Calculations on ScNiPtGa (P-6m2) with r²SCAN yield a worst-axis ρ0λ of 17.9 ×10⁻¹⁶ Ω m².
With r2SCAN+U, we obtain for Ca3FeMg3NaO24Si8 (P2, No. 3) a formation energy from the elements of -3.13 eV per atom.
With r²SCAN, we obtain for scheelite-type strontium chromate a number of 3d electrons per chromium atom in filled states of 3.9, a centre of gravity of the occupied Cr 3d states with respect to the top of the valence band of -3.68 eV, a number of 2p electrons per oxygen atom in filled states of 4.8 and a centre of gravity of the occupied O 2p states with respect to the top of the valence band of -2.06 eV.
In experiments on CsWCl6 (phase not stated), the Néel temperature is 105 K. Calculations on cesium hexachlorotungstate(V) (C2/c, No. 15) with r2SCAN+U+rVV10 yield a Néel temperature of 2.1 K, a MFA critical temperature Tc of 3.0 K, a Curie–Weiss θ of -0.85 K, a magnon band width of 3.0 meV, a spin-wave velocity along the fastest direction of 0.90 km/s and a lowest magnon propagation speed of 0.49 km/s.
With HSE06, we obtain for K3Tl3PtO8 (R-3m) a theoretical minimum direct band gap of 2.28 eV, a bandgap calculated with spin–orbit coupling (SOC) of 2.06 eV and a theoretical SOC-corrected minimum direct gap of 2.16 eV.
Calculations on Co5NiSc6 (Cmmm, No. 65) with r²SCAN (remark: metallic, and in good metals electrons carry most of the heat) yield a bulk/shear modulus ratio of 1.56, a speed of sound (longitudinal) of 5.84 km/s, a transverse sound velocity of 3.43 km/s, an average acoustic velocity of 3.80 km/s, a TD of 454 K and a κ_min of 1.1 W/(m K).
With HSE06, we obtain for barium tartrate (P212121, No. 19) a theoretical minimum direct band gap of 6.42 eV and a bandgap calculated with spin–orbit coupling (SOC) of 6.41 eV.
With r²SCAN, we obtain for AuGaPt6 (P4/mmm, No. 123) a modulus of rigidity of 42.8 GPa, an E-modulus of 121 GPa, a Poisson's ratio of 0.42, a density of 19.4 g/cm^3, a bulk modulus (K) of 239 GPa and a universal elastic anisotropy (AU) of 1.2.
With r2SCAN+U, we obtain for Ra2ScUO6 (Fm-3m) a U-projected spin moment magnitude from a calculation with spin-orbit coupling of 0.84 μ_B.
With r2SCAN+SOC, we obtain for Ba2FN (R3m, No. 160) a bandgap (r2SCAN, SOC included) of 1.71 eV.
Experimentally, Tl3PbBr5 (orthorhombic, P212121) has a density of 6.8 g/cm³. With r2SCAN+rVV10, we obtain for Tl3PbBr5 (P41) an E_hull of 7 meV/atom, a cohesive energy of 2.95 eV per atom, a density of 7.00 g/cm^3 and an energy of formation including the spin-orbit interaction of -0.905 eV per atom.
With r2SCAN+rVV10, we obtain for Li2NpPb3Se6 (C2/m, No. 12) a mean atomic volume of 25.9 Å³ per atom.
With r²SCAN, we obtain for Al2La4S (C2/m, No. 12) a saturation magnetic polarisation Js of 0.052 T and a Fermi-level spin polarization of 2 %.
Calculations on Cl6LaLiTl2 (P21/c, No. 14) with r2SCAN+rVV10 yield a formation energy from the elements of -2.02 eV per atom.
With r2SCAN+SOC, we obtain for AgAuCs4Sb2 (C2/m, No. 12) a SOC-induced valence-band spin splitting of 0.00 meV, a linear-in-k valence-band spin-splitting parameter of 0.00 eV Å, a magnitude of the conduction-band spin splitting of 0.00 meV and a k-linear conduction-band spin-splitting coefficient of 0.00 eV Å.
With r²SCAN, we obtain for β-ErH2 (Fm-3m) a Re εr at 633 nm wavelength of 1.9 and an optical dielectric constant (imaginary part, 633 nm) of 0.34.